At the PBEsol level, the band of the Ge-H stretch of GeH bonded to three Ge (2 modes per cell) at the reacting site after the step PH3(g) → PH2* + H* (at two bonded surface atoms (bare Ge and bare Ge)) on otherwise H-passivated (110) surface of Ge (lateral cell size 1.4 nm²) (remark: the product may have lower forms) shows a harmonic band position averaged over modes with intensities as weights of 1986 cm-1.

According to rev-vdW-DF2, the band of the antisymmetric Si-N stretch of N bonded to Hf and two Si (one mode per cell) at the reacting site before the step N-HfCl3* + NH3 → N-HfCl2(NH2)* + HCl (earlier: HfCl4 binds at N-H and loses Cl as HCl) on (0001) face of beta-Si3N4 carrying 6.0 NH2 sites and 6.0 NH sites per nm² (lateral cell size 1.5 nm²) (remark: such values missed their lab check in r2SCAN+rVV10) has a harmonic vibrational frequency of 1014 cm-1.

At the rev-vdW-DF2 level, the band of the bend of NH bonded to three Ti (the highest in wavenumber of 3 such; 3 modes per cell) on TiN(111), with a full layer of NH in the places of the next N (0.9 nm² cell) (remark: such values missed their lab check in r2SCAN+rVV10; an idealized termination) shows a harmonic band position averaged over modes with intensities as weights of 679 cm-1.

At the rev-vdW-DF2 level, the band of the B-F stretch of F bonded to B and Ru (one mode per cell) at the reacting site before the step F* + BF2* → BF3 (earlier: BF3 dissociates at its bond to F) on clean Ru(0001) (lateral cell size 1.0 nm²) (remark: such values missed their lab check in r2SCAN+rVV10) shows a harmonic vibrational frequency of 963 cm-1.

At the rev-vdW-DF2 level, the band of the skeletal bend at CH bonded to two C and Hf (the lower in wavenumber of 2 such; 2 modes per cell) at the reacting site before the step O-Hf(C5H5)(NMe2)2* → O-HfH(C5H5)(NMe2)* + MeN=CH2 (earlier: HfCp(NMe2)3 binds at O-H and loses NMe2 as HNMe2) on α-cristobalite SiO2(101) with a single-silanol density of 4.9 nm⁻² (lateral cell size 1.6 nm²) (remark: such values missed their lab check in r2SCAN+rVV10) shows a harmonic band position averaged over modes with intensities as weights of 608 cm-1.

According to PBEsol, the band of the O-H stretch of OH bonded to Si (2 modes per cell) at the reacting site before the step O-H* + Hf(NEtMe)4 → O-Hf(NEtMe)3* + HNEtMe on (OH + H)/Si(100)-(2×1) with one pair on every dimer and all pairs oriented alike along the row (lateral cell size 1.2 nm²) has a harmonic band position averaged over modes with intensities as weights of 3675 cm-1.

According to r²SCAN+rVV10, a gain peak (mostly the O-H stretch of hydrogen-bonded OH bonded to two Hf) in the infrared difference spectrum (after less before, reacting groups only, field normal to the surface, 20 cm-1 line width) of the step O-H* + HfBr4 → O-HfBr3* + HBr on hydroxylated monoclinic HfO2(-111), with 2.3 terminal OH and 2.3 bridging OH per nm² (1.3 nm² cell) (remark: such values missed their lab check in r2SCAN+rVV10; the product may have lower forms) has a harmonic vibrational frequency of 3058 cm-1.

According to ωB97X-D3(BJ), gaseous OsO2⁻ (doublet, anion of: osmium dioxide) has a harmonic wave number ν̃ of vibration 1 of 3 in order of increasing energy of 152 cm-1, a harmonic wave number ν̃ of vibration 2 of 3 in order of increasing energy of 953 cm-1 and a harmonic wave number ν̃ of vibration 3 of 3 in order of increasing energy of 1020 cm-1.

According to PBEsol, the band of the N-H stretch of hydrogen-bonded NH bonded to Al and Hf (one mode per cell) at the reacting site after the step N-H* + HfCl4 → N-HfCl3* + HCl on AlN(10-10) surface with each top-layer Al capped by one NH2 and each top-layer N by one H (lateral cell size 0.9 nm²) (remark: the product may have lower forms) has a harmonic vibrational frequency of 2995 cm-1.

At the RPBE at r²SCAN's lattice level, the Ge-N pair (Ge_Ga–N_i) in hexagonal GaN (charge 0, Cs symmetry, local vibrational mode: the 2nd highest of 5, mostly of atoms other than the defect's N) shows a harmonic frequency of 911 cm-1.

At the HSE06 at r²SCAN's lattice level, Si on C's site next to interstitial O in 4H-SiC (P63mc) (4H polytype, charge 0, C1 symmetry, local vibrational mode: the 2nd highest of 3 found about its light atoms, an asymmetric Si-Si-Si stretch, in a phonon gap) (remark: its lab check passed, but had no case like this; the structure changed as it relaxed) shows a harmonic frequency of 700 cm-1.

At the ωB97X-D3(BJ) level, gaseous TeOF (name: fluorooxotellurium) shows a harmonic wave number ν̃ of vibration 1 of 3 in order of increasing energy of 246 cm-1, a harmonic wave number ν̃ of vibration 2 of 3 in order of increasing energy of 628 cm-1 and a harmonic wave number ν̃ of vibration 3 of 3 in order of increasing energy of 908 cm-1.

At the RPBE at r²SCAN's lattice level, N on O's site next to a vacancy of Al in theta-Al2O3 (C2/m) (charge +3, at a 3-fold site of O, Cs symmetry, local vibrational mode: the highest of 2) (remark: its lab check passed, but had no case like this) shows a harmonic frequency of 1086 cm-1.

According to r²SCAN+rVV10, the band of the scissor of SH2 bonded to Zn (4 modes per cell) on zinc-blende ZnS(110) slab bearing two intact H2S, one SH and one H for every three surface Zn atoms (lateral cell size 1.2 nm²) has a harmonic band position averaged over modes with intensities as weights of 1165 cm-1 and a harmonic frequency with H replaced by D of 835 cm-1.

At the r2SCAN level, C on O's site in β-Ga2O3 (C2/m) (charge +4, at a 4-fold site of Ga and a 3-fold site of O, C1 symmetry, local vibrational mode: the 3rd highest of 3 found about its light atoms, mostly of atoms other than the defect's C) (remark: its lab check passed, but had no case like this; further local modes may be missing) shows a harmonic frequency of 1075 cm-1 and a vibrational wavenumber in the harmonic approximation using a cell with 80 sites and a single k point of 1073 cm-1.

According to ωB97X-D3(BJ), gaseous NCl2Br⁻ (doublet, much stretched, anion of: bromodichloroamine) has a harmonic wave number ν̃ of vibration 1 of 6 in order of increasing energy of 82 cm-1, a harmonic wave number ν̃ of vibration 2 of 6 in order of increasing energy of 84 cm-1, a harmonic wave number ν̃ of vibration 3 of 6 in order of increasing energy of 180 cm-1, a harmonic wave number ν̃ of vibration 4 of 6 in order of increasing energy of 323 cm-1, a harmonic wave number ν̃ of vibration 5 of 6 in order of increasing energy of 649 cm-1 and a harmonic wave number ν̃ of vibration 6 of 6 in order of increasing energy of 705 cm-1.

According to RPBE at r²SCAN's lattice, the Hf-H pair (Hf_Zr–H_i) in monoclinic ZrO2 (charge -1, C1 symmetry, local vibrational mode: the 2nd highest of 3) has a harmonic frequency of 1327 cm-1.

At the r2SCAN level, the N-H pair (N_S–H_i) in 2H-MoS2 (2H polytype, at the measured lattice, charge 0, C3v symmetry, local vibrational mode: the 5th highest of 5, mostly of atoms other than the defect's H and N, in a phonon gap) (remark: its lab check passed, but had no case like this) shows a harmonic frequency of 249 cm-1.

At the HSE06 at r²SCAN's lattice level, the Al-Zr pair (Al_Y–Zr_Y) in C-type Y2O3 (charge -1, C1 symmetry, local vibrational mode: the only one found about its light atoms, mainly a stretch of O-Al) (remark: its lab check passed, but had no case like this; the structure may be metastable in r2SCAN) shows a harmonic frequency of 650 cm-1.

At the ωB97X-D3(BJ) level, gaseous PbH3⁻ (singlet, anion of: lead trihydride) shows a harmonic wave number ν̃ of vibration 1 of 6 in order of increasing energy of 707 cm-1, a harmonic wave number ν̃ of vibration 2 of 6 in order of increasing energy of 707 cm-1, a harmonic wave number ν̃ of vibration 3 of 6 in order of increasing energy of 707 cm-1, a harmonic wave number ν̃ of vibration 4 of 6 in order of increasing energy of 1459 cm-1, a harmonic wave number ν̃ of vibration 5 of 6 in order of increasing energy of 1460 cm-1 and a harmonic wave number ν̃ of vibration 6 of 6 in order of increasing energy of 1463 cm-1.

According to PBEsol at r²SCAN's lattice, the N-vacancy pair (N_O–V_In) in c-In2O3 (charge +2, C1 symmetry, local vibrational mode: the 3rd highest of 3 found about its light atoms) (remark: its lab check passed, but had no case like this; the defect has a further local mode, which wasn't calculated) has a harmonic frequency of 790 cm-1.

According to r2SCAN, N at an interstitial site in InGaZnO4 (P2/m, no. 10) (Ga and Zn ordered in rows, charge +3, C1 symmetry, local vibrational mode: the 2nd highest of 3 found about its light atoms, mainly a stretch of O-N) (remark: its lab check passed, but had no case like this; further local modes may be missing) has a harmonic frequency of 1205 cm-1, a harmonic LVM frequency (defect nitrogen as ¹⁵N instead of ¹⁴N) of 1179 cm-1 and a harmonic LVM frequency with one ¹⁶O located 1.28 Å from the defect N replaced by ¹⁸O of 1183 cm-1.

According to ωB97X-D3(BJ), gaseous WO2S⁺ (doublet, cation of: dioxosulfidotungsten) has a harmonic wave number ν̃ of vibration 1 of 6 in order of increasing energy of 181 cm-1, a harmonic wave number ν̃ of vibration 2 of 6 in order of increasing energy of 214 cm-1, a harmonic wave number ν̃ of vibration 3 of 6 in order of increasing energy of 355 cm-1, a harmonic wave number ν̃ of vibration 4 of 6 in order of increasing energy of 464 cm-1, a harmonic wave number ν̃ of vibration 5 of 6 in order of increasing energy of 1054 cm-1 and a harmonic wave number ν̃ of vibration 6 of 6 in order of increasing energy of 1114 cm-1.

According to r²SCAN+rVV10, a gain peak (mostly the umbrella of CH3 bonded to C) in the infrared difference spectrum (after less before, reacting groups only, field normal to the surface, 20 cm-1 line width) of the step EtSH → SEt* + H* (EtSH dissociates at a bond to H) on bare Co(0001) (0.8 nm² cell) (remark: such values missed their lab check in r2SCAN+rVV10; the product may have lower forms) has a harmonic vibrational frequency of 1384 cm-1.